First-principles data

H3O9P3Sc2 [P63/m], neutral O vacancy (2-fold site), supercell of 34 atoms by PBE -> mean outward NN displacement Δr around the defect -0.399 Å, maximum host-atom displacement 0.493 Å
delafossite CuInO2 [R-3m], neutral antisite Cu on the In sublattice, -2% biaxial strain in the (0001) plane, 28-atom supercell by PBE -> mean outward NN displacement Δr around the defect -0.077 Å, maximum host-atom displacement 0.083 Å
Al3GaO6 [R3], neutral O vacancy (site 1 of 2), supercell of 40 atoms by PBEsol -> mean outward NN displacement Δr around the defect -0.070 Å, maximum host-atom displacement 0.517 Å
HfO8TiZr2 [Pm], neutral Zr vacancy (site 1 of 2), supercell of 24 atoms by PBE -> mean outward NN displacement Δr around the defect 0.144 Å, maximum host-atom displacement 0.386 Å
HfN3TiZr [Imm2], neutral N vacancy (site 1 of 3), supercell of 30 atoms by PBE -> mean outward NN displacement Δr around the defect 0.063 Å, maximum host-atom displacement 0.102 Å
Al4AsP3 [Amm2], neutral P vacancy (site 1 of 2), supercell of 32 atoms by PBE -> mean outward NN displacement Δr around the defect -0.137 Å, maximum host-atom displacement 0.628 Å
TaNb2N3 [P-6m2], neutral Ta vacancy, 24-atom cell by PBEsol -> mean outward NN displacement Δr around the defect 0.085 Å, maximum host-atom displacement 0.111 Å
Nb4C3 [R-3m], neutral C vacancy (site 2 of 2), 28-atom cell by PBEsol -> mean outward NN displacement Δr around the defect 0.037 Å, maximum host-atom displacement 0.049 Å
SeTeZn2 [P-4m2], neutral antisite Se on the Te sublattice, supercell of 32 atoms by PBEsol -> mean outward NN displacement Δr around the defect -0.130 Å, maximum host-atom displacement 0.131 Å
MoSe4W [P-6m2], neutral Mo vacancy, +0.75% biaxial strain in the (0001) plane, 24-atom supercell by PBE+D3(BJ) -> mean outward NN displacement Δr around the defect -0.060 Å, maximum host-atom displacement 0.060 Å
BeS3SeZn3 [R3m], neutral S vacancy (next to 3 Be and 1 Zn), supercell of 32 atoms by PBEsol -> mean outward NN displacement Δr around the defect -0.040 Å, maximum host-atom displacement 0.800 Å
AlCu2InO4 [P2/m], neutral Cu vacancy (site 2 of 2), supercell of 32 atoms by PBEsol -> mean outward NN displacement Δr around the defect 0.081 Å, maximum host-atom displacement 0.106 Å
Si2N2O [Cmc21], neutral N vacancy, 30-atom cell by PBEsol -> mean outward NN displacement Δr around the defect -0.085 Å, maximum host-atom displacement 0.299 Å
SnSi7C8 [Pm], neutral Si vacancy (site 4 of 7), 32-atom cell by PBEsol -> mean outward NN displacement Δr around the defect 0.167 Å, maximum host-atom displacement 0.296 Å
NbTe4W [P-6m2], neutral antisite Te on the Nb sublattice, supercell of 24 atoms by rev-vdW-DF2 -> mean outward NN displacement Δr around the defect 0.273 Å, maximum host-atom displacement 0.611 Å
Mo3S6Se2Ta [Imm2], neutral S vacancy (next to 3 Mo), supercell of 24 atoms by PBE+D3(BJ) -> mean outward NN displacement Δr around the defect -0.021 Å, maximum host-atom displacement 0.043 Å
CdSb2TiS6 [R3], neutral Sb vacancy (site 2 of 2), 30-atom cell by PBEsol -> mean outward NN displacement Δr around the defect 0.025 Å, maximum host-atom displacement 0.239 Å
HgZnS2 [R3m], neutral S vacancy (next to 4 Zn), 32-atom cell by PBE -> mean outward NN displacement Δr around the defect -0.016 Å, maximum host-atom displacement 0.735 Å
La5O9Y [Cm], neutral O vacancy (site 4 of 9), supercell of 45 atoms by r2SCAN -> mean outward NN displacement Δr around the defect 0.091 Å, maximum host-atom displacement 0.143 Å
GeSSe3Sn [P3m1], neutral antisite S on the Sn sublattice, supercell of 24 atoms by PBE+D3(BJ) -> mean outward NN displacement Δr around the defect -0.082 Å, maximum host-atom displacement 0.091 Å
CClLa2 [R-3m], neutral Cl vacancy, supercell of 28 atoms by PBEsol -> mean outward NN displacement Δr around the defect -0.009 Å, maximum host-atom displacement 0.078 Å
InAl2P3 [Imm2], neutral P vacancy (next to 3 Al and 1 In), 30-atom cell by PBEsol -> mean outward NN displacement Δr around the defect -0.202 Å, maximum host-atom displacement 0.569 Å
GeN8Si5 [Pm], neutral Si vacancy (site 4 of 5), supercell of 28 atoms by r2SCAN -> mean outward NN displacement Δr around the defect 0.105 Å, maximum host-atom displacement 0.248 Å
CoNiCu [I4mm], neutral Co vacancy, 27-atom cell by PBEsol -> mean outward NN displacement Δr around the defect -0.015 Å, maximum host-atom displacement 0.055 Å
zinc-blende ScN [F-43m], neutral Sc vacancy, 32-atom cell by r2SCAN -> mean outward NN displacement Δr around the defect 0.326 Å, maximum host-atom displacement 0.326 Å
GeLiNbO5 [Pnma], neutral antisite Li on the Nb sublattice, supercell of 32 atoms by PBE -> mean outward NN displacement Δr around the defect 0.005 Å, maximum host-atom displacement 0.417 Å
MoSi2-type AlAu2 [I4/mmm], neutral Au vacancy, 27-atom cell by PBE -> mean outward NN displacement Δr around the defect -0.058 Å, maximum host-atom displacement 0.229 Å
B4NbTi [P-3m1], neutral antisite Nb on the Ti sublattice, supercell of 54 atoms by r2SCAN -> mean outward NN displacement Δr around the defect 0.024 Å, maximum host-atom displacement 0.025 Å
PdPt3Si4 [Pm], neutral Pd vacancy, supercell of 32 atoms by PBE -> mean outward NN displacement Δr around the defect -0.107 Å, maximum host-atom displacement 0.247 Å
GeMg2O6Sn [R3], neutral Sn vacancy, supercell of 40 atoms by PBEsol -> mean outward NN displacement Δr around the defect 0.197 Å, maximum host-atom displacement 0.384 Å
AlB3P4 [P-43m], neutral B vacancy, supercell of 32 atoms by PBEsol -> mean outward NN displacement Δr around the defect -0.016 Å, maximum host-atom displacement 0.283 Å
TiNbCN [R3m], neutral N vacancy, 28-atom cell by PBEsol -> mean outward NN displacement Δr around the defect 0.070 Å, maximum host-atom displacement 0.093 Å